First-principles data

compound	space group	case	functional	remark	result	lab value
cubic RhMnTe	#216	-	r2SCAN	-	density of states N(E) averaged over approximately E_F ± 0.2 eV 0.434 states/eV per atom; mean magnitude of the group velocity on the Fermi surface 5.586 10⁵ m/s; spin polarization P close to the Fermi level 64.57 %; Hill shear modulus 29.12 GPa; VRH-averaged elastic modulus E 80.51 GPa; C11 144.8 GPa	-
SrHg2In2	I4/mmm	on the lattice of SrHg2Al2	HSE06	-	density of states N(E) averaged over approximately E_F ± 0.2 eV 0.259 states/eV per atom	-
WRu3Ge4	R3	-	LDA	-	density of states N(E) averaged over approximately E_F ± 0.2 eV 0.698 states/eV per atom	-
hexagonal Rh3CaSiGe	#187	-	AM05	doubtful	density of states N(E) averaged over approximately E_F ± 0.2 eV 0.306 states/eV per atom	-
LaAlSi	P-6m2	on the lattice of LaAlGe	PBEsol	-	density of states N(E) averaged over approximately E_F ± 0.2 eV 0.208 states/eV per atom	-
InGa2PSb2	P3m1	on the lattice of InGa2PAs2	TASK	-	density of states N(E) averaged over approximately E_F ± 0.2 eV 0.049 states/eV per atom	-
hexagonal Ga2PtRuTi2	#187	-	LDA	-	density of states N(E) averaged over approximately E_F ± 0.2 eV 0.554 states/eV per atom	-
orthorhombic Pt3Ir	#47	-	AM05	-	density of states N(E) averaged over approximately E_F ± 0.2 eV 1.561 states/eV per atom; mean magnitude of the group velocity on the Fermi surface 3.232 10⁵ m/s	-
orthorhombic InAgPdCo	#47	-	r2SCAN	-	density of states N(E) averaged over approximately E_F ± 0.2 eV 0.383 states/eV per atom; mean magnitude of the group velocity on the Fermi surface 6.055 10⁵ m/s; spin polarization P close to the Fermi level -6.39 %; maximum site-projected spin moment 1.926 Bohr magnetons	-
BaMgAg2	R-3m	-	r2SCAN	-	density of states N(E) averaged over approximately E_F ± 0.2 eV 0.519 states/eV per atom; mean magnitude of the group velocity on the Fermi surface 6.258 10⁵ m/s	-
cubic Sc4Se3S	#221	-	r2SCAN	doubtful: the k-mesh, or the interpolation on it, may be too coarse	density of states N(E) averaged over approximately E_F ± 0.2 eV 0.573 states/eV per atom	-
cubic InCuIrHf	#216	-	HSE06	-	density of states N(E) averaged over approximately E_F ± 0.2 eV 0.507 states/eV per atom; mean magnitude of the group velocity on the Fermi surface 5.281 10⁵ m/s; Hill shear modulus 48.72 GPa; VRH-averaged elastic modulus E 133.4 GPa; C11 200.0 GPa; C12 154.3 GPa	-
tetragonal VZrSb	#139	-	LDA	-	density of states N(E) averaged over approximately E_F ± 0.2 eV 0.652 states/eV per atom	-
tetragonal SnRh6Mo	#123	-	LDA	-	density of states N(E) averaged over approximately E_F ± 0.2 eV 0.648 states/eV per atom	-
cubic Ag4PdCa	#216	-0.5% (111) biaxial strain	SCAN+rVV10	-	density of states N(E) averaged over approximately E_F ± 0.2 eV 0.251 states/eV per atom; E_strain 0.282 meV per atom; ⟨σ_∥⟩ (tension positive) -0.746 GPa	-
monoclinic VHfSe4	#10	-	r2SCAN	-	density of states N(E) averaged over approximately E_F ± 0.2 eV 0.340 states/eV per atom; spin polarization P close to the Fermi level 61.81 %; maximum site-projected spin moment 1.471 Bohr magnetons	-
hexagonal AlSb	#194	+2% biaxial strain in (0001), no Poisson relaxation	WC	-	density of states N(E) averaged over approximately E_F ± 0.2 eV 0.401 states/eV per atom; mean magnitude of the group velocity on the Fermi surface 8.071 10⁵ m/s	-
hexagonal Zn6TaSc2	#191	-	HSE06	-	density of states N(E) averaged over approximately E_F ± 0.2 eV 0.383 states/eV per atom	-
cubic Ti4BN3	#221	-	PBEsol	-	density of states N(E) averaged over approximately E_F ± 0.2 eV 0.359 states/eV per atom; Hill shear modulus 186.8 GPa; VRH-averaged elastic modulus E 455.0 GPa; C11 556.8 GPa; C12 125.3 GPa; C44 169.6 GPa	-
cubic Mn3Si	#223	lattice parameters set to Mo3Si values	PBEsol+SOC	-	density of states N(E) averaged over approximately E_F ± 0.2 eV 1.915 states/eV per atom; maximum site-projected spin moment 2.538 Bohr magnetons; maximum on-site orbital magnetic moment (absolute value) 0.005 Bohr magnetons	unstrained Mn3Si (DO3, Fm-3m): ordered moment = 1.7 μB (for Mn, B site, neutron diffraction)
ZrV3CN3	Amm2	-	TM	-	density of states N(E) averaged over approximately E_F ± 0.2 eV 0.452 states/eV per atom	-
orthorhombic Pd2GeSi	#26	lattice parameters set to Ni2GeSi values	r2SCAN+rVV10	-	density of states N(E) averaged over approximately E_F ± 0.2 eV 0.174 states/eV per atom	-
tetragonal BiGd2O2	#139	+2% (001) biaxial strain	PBEsol+SOC	-	density of states N(E) averaged over approximately E_F ± 0.2 eV 0.163 states/eV per atom; maximum site-projected spin moment 6.724 Bohr magnetons; maximum on-site orbital magnetic moment (absolute value) 0.033 Bohr magnetons	-
cubic Mo4HfSc	#216	-	r2SCAN	-	density of states N(E) averaged over approximately E_F ± 0.2 eV 0.714 states/eV per atom	-
PdInSn	P63mc	-	mBEEF	-	density of states N(E) averaged over approximately E_F ± 0.2 eV 0.350 states/eV per atom	-
orthorhombic Al4PtCuTa4	#38	-	HSE06	-	density of states N(E) averaged over approximately E_F ± 0.2 eV 0.438 states/eV per atom; Hill shear modulus 74.19 GPa; VRH-averaged elastic modulus E 194.9 GPa; Voigt-Reuss-Hill Poisson ratio ν_VRH 0.314; longitudinal wave speed c_L in a polycrystal 4.883 km/s; shear sound speed (polycrystalline) 2.543 km/s	-
orthorhombic PbZnCu2S2Se2	#42	lattice parameters set to Cu2ZnGeS2Se2 values	PBEsol	-	density of states N(E) averaged over approximately E_F ± 0.2 eV 0.214 states/eV per atom	-
tetragonal Bi3GaIn2	#119	-	r2SCAN+SOC	-	density of states N(E) averaged over approximately E_F ± 0.2 eV 0.113 states/eV per atom	-
A15 Nb3Ga	Pm-3n	-	mBEEF	-	density of states N(E) averaged over approximately E_F ± 0.2 eV 1.384 states/eV per atom	-
trigonal Sb2AlNAs2	#156	-	r2SCAN+SOC	-	density of states N(E) averaged over approximately E_F ± 0.2 eV 0.362 states/eV per atom	-
hexagonal AgAu5	#189	[0001]–[11-20] shear strain: +2.25%	PBEsol	-	density of states N(E) averaged over approximately E_F ± 0.2 eV 0.293 states/eV per atom; E_strain 0.695 meV per atom; τ_shear 0.583 GPa	-
monoclinic FeMn2CrTi2	#12	lattice parameters set to Zr2CrMn2Fe values	r2SCAN	doubtful	density of states N(E) averaged over approximately E_F ± 0.2 eV 0.922 states/eV per atom; spin polarization P close to the Fermi level -22.32 %; maximum site-projected spin moment 3.343 Bohr magnetons	-